DFT results

Q: What does OFR2 give for CuAlSi2O6 (R32) (remark: doubtful)?
A: The hole mass (harmonic mean over directions) is 2.969 m_e.

Q: What does vdW-DF2 give for Sc4SeS5 (Pm)?
A: The hole mass (harmonic mean over directions) is 0.449 m_e and the energy of mixing from Sc2Se3 and Sc2S3 in the P21/m structure is 2.359 meV/atom.

Task: estimate the PBEsol result for Ca2Mg2Se3S (Amm2).
Answer: hole mass (harmonic mean over directions) 0.394 m_e and highest zone-centre vibration of the computed cell 348.0 cm⁻¹

Task: estimate the LDA result for Cu2TeBr6 (R-3).
Answer: hole mass (harmonic mean over directions) 2.012 m_e

Q: What does LDA give for TaIrSi (F-43m) (remark: doubtful)?
A: The hole mass (harmonic mean over directions) is 0.673 m_e.

Task: estimate the HSEsol result for CsLiMnTe2 (I-4m2) (remark: not the ground state).
Answer: hole mass (harmonic mean over directions) 0.545 m_e, shear modulus (Hill average) 13.32 GPa, Young's modulus (Hill average) 33.00 GPa, elastic constant C11 46.27 GPa, elastic constant C12 8.93 GPa and elastic constant C13 12.76 GPa

Task: estimate the LDA result for Ga4SnO8 (C2/m) (remark: doubtful).
Answer: hole mass (harmonic mean over directions) 2.846 m_e

Q: What does PBEsol give for BeAg2SnSe4 (I-4)?
A: The hole mass (harmonic mean over directions) is 0.183 m_e, the shear modulus (Hill average) is 18.70 GPa, the Young's modulus (Hill average) is 50.80 GPa, the elastic constant C11 is 78.66 GPa and the elastic constant C12 is 53.58 GPa.

Task: estimate the PBEsol result for Ba3GeS3O2 (Cmm2) (remark: doubtful).
Answer: hole mass (harmonic mean over directions) 0.676 m_e

Q: What does LDA give for Al2CO (P-4m2)?
A: The hole mass (harmonic mean over directions) is 0.700 m_e.

Task: estimate the r2SCAN result for vanadium(V) oxide arsenate (P4/nmm).
Answer: hole mass (harmonic mean over directions) 1.863 m_e

Q: What does optPBE-vdW give for Mg2ScAl3O8 (Cm) (remark: doubtful)?
A: The hole mass (harmonic mean over directions) is 1.724 m_e.